DFT results

At the r2SCAN level, an In atom (bonded to 5 O; 2.90 Å from the defect) at interstitial H (charge +1; as a hydroxyl; nearest metals In at 2.6 Å, Ga at 2.6 Å, Ga at 2.7 Å, In at 2.9 Å and In at 2.9 Å) in amorphous In-Ga-O with In:Ga = 3:1 (remark: not checked against measurements; a learned potential made the glass; without the cell's charged background, about 0.2 eV higher per unit of positive charge; with the core hole its sign may differ) shows an initial-state In 1s binding-energy shift (relative to its element's mean in the defect-free film) of 0.11 eV and an initial-state In 1s binding-energy shift (relative to the same atom without the defect) of 0.14 eV.
At the r2SCAN level, an In atom (bonded to 6 O; 3.48 Å from the defect) at interstitial H (charge -1; as a hydroxyl; nearest metals Ga at 2.5 Å, In at 2.6 Å, In at 2.7 Å, Ga at 2.8 Å and In at 3.5 Å) in amorphous In-Ga-O with In:Ga = 2:1 (remark: not checked against measurements; a learned potential made the glass; it may ionize in a larger cell; metals trap two of the electrons, and in HSE06 such forms are almost never as stable as charge +1; without the cell's charged background, about 0.2 eV higher per unit of positive charge; with the core hole its sign may differ) shows an initial-state In 1s binding-energy shift (relative to its element's mean in the defect-free film) of -0.23 eV and an initial-state In 1s binding-energy shift (relative to the same atom without the defect) of -0.07 eV.
At the r2SCAN level, an In atom (bonded to 6 O; 3.19 Å from the defect) at interstitial H (charge +1; as a hydroxyl; nearest metals In at 2.7 Å, In at 2.7 Å, In at 2.7 Å, In at 3.2 Å and In at 3.2 Å) in a-InGaZnO (In:Ga:Zn = 10:1:1) (remark: not checked against measurements; a learned potential made the glass; the structure isn't a minimum in HSE06; without the cell's charged background, about 0.2 eV higher per unit of positive charge; with the core hole its sign may differ) shows an initial-state In 1s binding-energy shift (relative to its element's mean in the defect-free film) of -0.88 eV and an initial-state In 1s binding-energy shift (relative to the same atom without the defect) of 0.07 eV.
At the r2SCAN level, an In atom (bonded to 5 O; 3.02 Å from the defect) at interstitial H (charge -1; as H on metal; nearest metals Zn at 1.7 Å, In at 2.1 Å, In at 3.0 Å, Zn at 3.3 Å and In at 3.9 Å) in amorphous In-Zn oxide (In:Zn = 2:1) (remark: not checked against measurements; a learned potential made the glass; usually not the lowest form at this charge; without the cell's charged background, about 0.2 eV higher per unit of positive charge; with the core hole its sign may differ) shows an initial-state In 1s binding-energy shift (relative to its element's mean in the defect-free film) of 0.03 eV and an initial-state In 1s binding-energy shift (relative to the same atom without the defect) of 0.07 eV.
According to r2SCAN, an In atom (bonded to 5 O and 1 H; to 6 O without the defect; 2.44 Å from the defect) at an O vacancy with one H 4.2 Å away (charge +1; as H on metal; the missing O was bonded to 3 In and 1 Zn; the metals nearest to the vacant site are In at 2.0 Å, In at 2.3 Å, In at 2.5 Å, Zn at 2.6 Å and Zn at 2.6 Å) in amorphous In-Zn-O with In:Zn = 1:1 (remark: not checked against measurements; a learned potential made the glass; without the cell's charged background, about 0.2 eV higher per unit of positive charge; with the core hole its sign may differ) has an initial-state In 1s binding-energy shift (relative to its element's mean in the defect-free film) of 0.52 eV and an initial-state In 1s binding-energy shift (relative to the same atom without the defect) of 0.50 eV.
According to r2SCAN, an In atom (bonded to 6 O; 3.53 Å from the defect) at an O vacancy (charge 0; the missing O was bonded to 2 In and 1 Ga; nearest metals Ga at 1.6 Å, In at 1.8 Å, In at 2.5 Å, In at 3.3 Å and In at 3.5 Å) in amorphous In-Ga-Zn oxide (In:Ga:Zn = 4:1:1) (remark: not checked against measurements; a learned potential made the glass; with the core hole its sign may differ) has an initial-state In 1s binding-energy shift (relative to its element's mean in the defect-free film) of -0.15 eV and an initial-state In 1s binding-energy shift (relative to the same atom without the defect) of -0.12 eV.
According to r2SCAN, an In atom (bonded to 5 O; 2.85 Å from the defect) at an O vacancy holding two H (charge +2; as one H on metal and a hydroxyl; the missing O was bonded to 2 In and 2 Zn; nearest metals Zn at 1.9 Å, Zn at 1.9 Å, In at 2.6 Å, In at 2.9 Å and Zn at 3.3 Å) in amorphous In-Zn-O with In:Zn = 1:5 (remark: not checked against measurements; a learned potential made the glass; without the cell's charged background, about 0.2 eV higher per unit of positive charge; with the core hole its sign may differ) has an initial-state In 1s binding-energy shift (relative to its element's mean in the defect-free film) of 0.36 eV and an initial-state In 1s binding-energy shift (relative to the same atom without the defect) of 0.04 eV.
At the r2SCAN level, an In atom (bonded to 5 O; 3.81 Å from the defect) at an O vacancy holding one H (charge +1; as H on metal; the missing O was bonded to 1 In and 2 Ga; nearest metals Ga at 1.9 Å, Ga at 1.9 Å, In at 2.4 Å, In at 3.4 Å and Ga at 3.5 Å) in amorphous In-Ga oxide (In:Ga = 1:1) (remark: not checked against measurements; a learned potential made the glass; without the cell's charged background, about 0.2 eV higher per unit of positive charge; with the core hole its sign may differ) shows an initial-state In 1s binding-energy shift (relative to its element's mean in the defect-free film) of 0.55 eV and an initial-state In 1s binding-energy shift (relative to the same atom without the defect) of 0.03 eV.
At the r2SCAN level, an In atom (with a share of the trapped electrons; neighbours O at 2.22, 2.22, 2.25, 2.50 and 2.58 Å; nearest metal In at 2.86 Å; 1.9 Å from the defect) at an O vacancy (charge 0; the missing O was bonded to 2 In and 2 Zn; nearest metals In at 1.9 Å, In at 1.9 Å, Zn at 2.2 Å, Zn at 2.3 Å and Ga at 3.4 Å) in amorphous InGaZnO4 cooled from the melt at 3 K/ps (remark: not checked against measurements; a learned potential made the glass; with the core hole its sign may differ) shows an initial-state In 1s binding-energy shift (relative to its element's mean in the defect-free film) of 0.90 eV and an initial-state In 1s binding-energy shift (relative to the same atom without the defect) of 0.56 eV.
According to r2SCAN, an In atom (with a share of the trapped electrons; neighbours O at 2.04, 2.12 and 2.29 Å; nearest metal In at 3.03 Å; 1.57 Å from the defect) at an O vacancy (charge 0; the missing O was bonded to 3 In; nearest metals In at 1.6 Å, In at 1.9 Å, In at 2.1 Å, In at 3.6 Å and In at 3.6 Å) in amorphous In-Zn-O with In:Zn = 5:1 (remark: not checked against measurements; a learned potential made the glass; with the core hole its sign may differ) has an initial-state In 1s binding-energy shift (relative to its element's mean in the defect-free film) of 0.65 eV and an initial-state In 1s binding-energy shift (relative to the same atom without the defect) of 0.46 eV.
At the r2SCAN level, an In atom (bonded to 5 O; 3.78 Å from the defect) at an O vacancy holding two H (charge +2; as one H on metal and a hydroxyl; the missing O was bonded to 2 In, 1 Ga and 1 Zn; nearest metals Zn at 1.8 Å, Ga at 1.9 Å, In at 2.8 Å, In at 2.8 Å and In at 3.2 Å) in amorphous In-Ga-Zn oxide (In:Ga:Zn = 3:2:1) (remark: not checked against measurements; a learned potential made the glass; without the cell's charged background, about 0.2 eV higher per unit of positive charge; with the core hole its sign may differ) shows an initial-state In 1s binding-energy shift (relative to its element's mean in the defect-free film) of 0.00 eV and an initial-state In 1s binding-energy shift (relative to the same atom without the defect) of -0.01 eV.